formula; symmetry; system; functional; remark; result
InAs; F-43m, cubic; relaxed [100] tensile loading at a fixed hydrostatic pressure of 8 GPa, with the pressurized crystal as the stress and strain reference; r2SCAN meta-GGA; past the first instability in r2SCAN; transverse strain (perpendicular to the load and to [010], at 32.5% tensile strain) -11.2 %
Co; Fm-3m, cubic; under uniaxial tension along [110], all other stress components relaxed; DFT (PBEsol); -; "transverse strain (along [001], at 1% tensile strain) -0.6 %; transverse strain (along [001], at 2.5% tensile strain) -1.5 %; transverse strain (along [001], at 5% tensile strain) -3.4 %"